DFT results

otherwise clean GaP(001)-2×4 with mixed dimers, reaction H2(g) + Cl* → H* + HCl(g) (exchange with a surface group; the molecule's H atom bonds to the surface group's Cl atom, and the rest of the molecule stays on the surface) at a surface Ga atom, a neighbouring P bears H, 2.36 nm² cell / r2SCAN+rVV10 / change in the cell's outward dipole (after the step, with any gaseous product gone, from the surface before the step) 0.40 e Å
α-cristobalite SiO2(101) with a single-silanol surface concentration of 4.9 × 10¹⁴ cm⁻², reaction O-AlCl2* + N2H4 → O-AlCl(NHNH2)* + HCl (co-reactant's ligand exchange; following O-H* + AlCl3 → O-AlCl2* + HCl; the grafted Al is bonded to one O and one OH of the surface), 1.63 nm² cell / r2SCAN+rVV10 / change in the cell's outward dipole (after the step, with any gaseous product gone, from the surface before the step) 0.40 e Å
amorphous Si2N2O with NH2, OH and NH surface densities of 1.7, 3.4 and 3.4 nm⁻², respectively, etch step (*NH)2(*O)Si(OH) + H2O(g) → (*NH)(*O)Si(OH)2 + *NH2 (H2O breaking the Si-N back bond, with a neighbouring group of the surface as the proton's relay), at the Si that starts bonded to O at 1.62, O at 1.66, N at 1.70 and N at 1.73 Å, whose 1.73 Å bond breaks, 1.18 nm² cell / r2SCAN+rVV10 (remark: its edge-sharing tetrahedra may be unusually reactive; one patch of a glass that a learned potential made; one site of one small amorphous model; the surface is metastable, as it has a lower form) / change in the cell's outward dipole (with the products adsorbed, from the surface before the step) -0.07 e Å
bare wurtzite ZnO(10-10), reaction NH3 → NH2* + H* (dissociative adsorption), 1.34 nm² cell / r2SCAN+rVV10 / change in the cell's outward dipole (with the products adsorbed, from the surface before the step) 0.02 e Å
Si(100)-(2×1):Cl with one Cl per dimer atom, etch step (*Si)2(*SiCl)SiCl + Cl2(g) → (*Si)2SiCl2 + *SiCl2 (Cl2 breaking the Si-Si dimer bond; biaxially strained by +2%), 1.23 nm² cell / r2SCAN+rVV10 / change in the cell's outward dipole (with the products adsorbed, from the surface before the step) 0.03 e Å
bare InP(110), reaction Bi(CH3)3(g) → Bi(CH3)2* + CH3* (dissociative adsorption; Bi(CH3)2 goes to the P atom and CH3 to the In atom) at two bonded surface atoms (bare In and bare P), 1.47 nm² cell / r2SCAN+rVV10 / change in the cell's outward dipole (at the transition state, from the surface before the step) 0.60 e Å / change in the cell's outward dipole (with the products adsorbed, from the surface before the step) 0.34 e Å
Ge(100)-(2×1):H with one H per dimer atom, etch step (*Ge)2(*GeH)Ge(OCH3) + HCl(g) → (*Ge)2GeCl(OCH3) + *GeH2 (HCl breaking the Ge-Ge dimer bond), 1.28 nm² cell / r2SCAN+rVV10 / change in the cell's outward dipole (at the transition state, from the surface before the step) -0.32 e Å / Hirshfeld charge of the reacting Cl atom (at the transition state) -0.24 e / Hirshfeld charge of the reacting H atom (at the transition state) -0.04 e / change in the cell's outward dipole (with the products adsorbed, from the surface before the step) -0.04 e Å
hydroxylated α-Al2O3(0001), with 15.3 bridging OH per nm², reaction O-AlMeCl* + H2O2 → O-AlCl(OMe)* + H2O (oxidant's insertion; following O-H* + AlMe2Cl → O-AlMeCl* + CH4; the grafted Al is bonded to one O and two OH of the surface), 1.37 nm² cell / r2SCAN+rVV10 (remark: a structure isn't fully relaxed) / change in the cell's outward dipole (at the transition state, from the surface before the step) -0.01 e Å